Simulation summary

Sc3Cu4Ge2 (P-62m) / r²SCAN / DOS at the Fermi level 0.47 per eV per atom
ordered ScGa0.5Al0.5 (Pmma, No. 51) / r²SCAN / DOS at the Fermi level 0.39 per eV per atom
Mn2ZrTe4 (C2/m, No. 12) / r²SCAN+rVV10 / DOS at the Fermi level 0.056 per eV per atom
SrRhPF (P4/nmm, No. 129) / r²SCAN / DOS at the Fermi level 0.31 per eV per atom
Sr2Pd2In (Fdd2) / r²SCAN / DOS at the Fermi level 0.57 per eV per atom
CaPd4 (I4/m, No. 87) / r²SCAN / DOS at the Fermi level 0.37 per eV per atom
Y2In3Ge (Pmm2, No. 25) / r²SCAN / DOS at the Fermi level 0.41 per eV per atom
La2MnAgC (P4/mmm, No. 123) / r²SCAN / DOS at the Fermi level 0.66 per eV per atom
breithauptite (NiSb) (P63/mmc) / r²SCAN / DOS at the Fermi level 0.43 per eV per atom
La3Ni3Bi4 (I-43d, No. 220) / r²SCAN / DOS at the Fermi level 0.94 per eV per atom
Mg2CuGa3 (Pmm2) / r²SCAN / DOS at the Fermi level 0.29 per eV per atom
Sr2Pd3Ga4Al (P-4m2, No. 115) / r²SCAN / DOS at the Fermi level 0.53 per eV per atom
Sc2BiSb (P63/mmc, No. 194) / r²SCAN+rVV10 / DOS at the Fermi level 0.19 per eV per atom
ScZrRuAl (P4mm, No. 99) / r²SCAN / DOS at the Fermi level 0.26 per eV per atom
FeTa2Se5 (Cmcm, No. 63) / r²SCAN+rVV10 / DOS at the Fermi level 0.087 per eV per atom
AgZn6Ga5 (Pmmm, No. 47) / r²SCAN / DOS at the Fermi level 0.25 per eV per atom
LaNi2SnSb (P4/nmm, No. 129) / r²SCAN / DOS at the Fermi level 0.69 per eV per atom
MnFeAlB2 (Amm2, No. 38) / r²SCAN / DOS at the Fermi level 0.24 per eV per atom
TaV3C2 (Imma, No. 74) / r²SCAN / DOS at the Fermi level 0.65 per eV per atom
YPtAl3 (Pnma, No. 62) / r²SCAN / DOS at the Fermi level 0.35 per eV per atom
LaPt2In (Amm2, No. 38) / r²SCAN / DOS at the Fermi level 0.27 per eV per atom
Tl2InUS4 (P2/m, No. 10) / r²SCAN+rVV10 / DOS at the Fermi level 0.24 per eV per atom
Mg2IrGa3 (R-3m) / r²SCAN / DOS at the Fermi level 0.35 per eV per atom
YSc2Se4 (P2/m, No. 10) / r²SCAN / DOS at the Fermi level 0.30 per eV per atom
Ni2RhSe4 (P-1, No. 2) / r²SCAN / DOS at the Fermi level 0.47 per eV per atom
VNi12Sb3 (P4/mmm, No. 123) / r²SCAN / DOS at the Fermi level 0.76 per eV per atom
SrLaPd5Ge2 (P4/mmm, No. 123) / r²SCAN / DOS at the Fermi level 0.61 per eV per atom
ScFe2Pt9 (P4/mmm) / r²SCAN / DOS at the Fermi level 0.66 per eV per atom
VPt9Zn2 (P4/mmm, No. 123) / r²SCAN / DOS at the Fermi level 0.79 per eV per atom
Ta3Mn8Al (P3m1) / r²SCAN / DOS at the Fermi level 0.57 per eV per atom
Zr2Ru (P4/mmm, No. 123) / r²SCAN / DOS at the Fermi level 0.57 per eV per atom
Mg14ZnBi (Amm2, No. 38) / r²SCAN / DOS at the Fermi level 0.37 per eV per atom